Simulation summary

Ni4Cu4Zn (I4/mmm), (001) surface, 7.1 Å film; HSE (remark: doubtful: it includes the strain energy of another functional's geometry); surface energy per unit area 1.7 J/m^2
tetragonal CaBi (P4/mmm, tetragonal), (110) surface plane, 13.1 Å film; HSE (remark: doubtful: it includes the strain energy of another functional's geometry); surface energy per unit area 0.4 J/m^2
Ni3CuSn3 (Cm), (010) surface, 6.1 Å film; GGA-PBEsol; surface energy per unit area 1.2 J/m^2
orthorhombic LaYGe<sub>3</sub> (Cmcm, orthorhombic), (001) surface plane, 8.0 Å film; GGA-PBEsol; surface energy per unit area 1.0 J/m^2
PdTe (R3m), (11-20) surface, 22.1 Å film; r²SCAN; surface energy per unit area 0.4 J/m^2
Pb2HgO2Cl2 (C2/m), (110) surface, 11.0 Å film; HSE; surface energy per unit area 0.3 J/m^2
rhombohedral Sr<sub>2</sub>SbBr (R-3m, rhombohedral), (11-20) surface plane, 7.1 Å film; HSE; surface energy per unit area 0.6 J/m^2
Fr2Na3I5 (C2/m), (010) surface, 9.9 Å film; HSE03 (remark: doubtful: it includes the strain energy of another functional's geometry); surface energy per unit area 0.1 J/m^2